Computed values

Crystal & System & Functional & Remark & Formation energy (q = +2) [eV] \\
\hline
near-interface V_O, amorphous Al$_2$O$_3$ on 1L WSe$_2$ & 4.8 Å inside amorphous Al$_2$O$_3$ from interface 1, site coordinated by 3 Al, Fermi level at the valence band maximum of single-layer WSe$_2$, relative to O$_2$ molecules & HISS & one site in one model; includes a wider rearrangement of the stack; a lower structure may be missing; not checked against measurements & 4.41 \\